{"formula": "near-interface O vacancy with added NH, for a-HfO2 on a-In2O3", "case": "d_int = 1.3 Å (in a-In2O3, from interface #1)", "xc": "DFT-HSE06", "remark": "one site in one model; one charge is only metastable; the glass itself may hold the carrier; the passivant doesn't stay bonded at the defect; the defect moves or rebonds away from this site; an unsure charge correction; its depth differs with its charge; this method missed its lab check", "Fermi level above the amorphous In2O3 VBM at which charge states +5 and 0 have equal formation energy [eV]": 2.07}